Computed values

AlH2(N(CH3)3) adsorbed on Al-terminated Al3Ti(110); rev-vdW-DF2; shortest Al–Ti bond length between adsorbate and surface: 2.63 angstrom; minimum Al(ads)-Al(surf) bond distance: 2.65 angstrom; shortest H–Al bond length between adsorbate and surface: 1.83 angstrom; d(Al–N) in the adsorbate: 2.09 angstrom; d(C–N) in the adsorbate: 1.49 angstrom; d(Al–H) in the adsorbate: 1.78 angstrom